Calculated properties

LDA run on CuInGe2O6 in R3 finished: density of states within about 0.4 eV of the Fermi energy = 0.085 states/eV per atom
PBEsol run on K2WBr3Cl3 in Fmm2 (remark: doubtful) finished: density of states within about 0.4 eV of the Fermi energy = 0.742 states/eV per atom
PBE run on MgO2 (11-20) in R-3m, 7.9 Å thick layer (remark: doubtful: it includes the strain energy of another functional's geometry) finished: surface energy = 1.42 J/m²
PBE run on Sc2InAlN4 in Cm, scandium-site hafnium (Hf_Sc) (site 1 of 2), with 25% hafnium finished: theoretical widest DOS gap near the Fermi level EF = 1.216 eV, theoretical HOMO-LUMO gap = 0.000 eV